Calculated properties

When a Zn atom (neighbours O at 1.94, 2.00, 2.01 and 2.16 Å; H at 1.69 Å; nearest metal Zn at 2.90 Å; 1.69 Å from the defect) at interstitial H (charge 0; as H on metal; nearest metals Zn at 1.7 Å, Ga at 2.1 Å, Zn at 2.8 Å, Ga at 3.2 Å and In at 3.4 Å) in InGaZnO4 quenched into the amorphous state at 3 K ps⁻¹ is calculated with LAK on r²SCAN geometries (remark: a learned potential made the glass; this form is never the stable one in HSE06), the Ns↑ − Ns↓ in the atom's PAW sphere is -0.003 electrons, the p-electron spin moment of the atom within its PAW sphere is 0.011 electrons and the on-site d spin population (PAW sphere) is 0.086 electrons.